Calculated properties

bare Ir(111), MoO2Cl2 adsorbed, 1.02 nm² cell / r2SCAN+rVV10 (remark: the adsorbed molecule has a nearly broken bond) / closest approach of the molecule's Mo to any surface Ir atom: 2.45 Å / closest approach of the molecule's Cl to any surface Ir atom: 2.38 Å / closest approach of the molecule's O to any surface Ir atom: 2.05 Å / largest relative Mo–Cl bond length change (elongation) in the adsorbed molecule: 21 % / net Bader charge of the adsorbed molecule: -0.43 e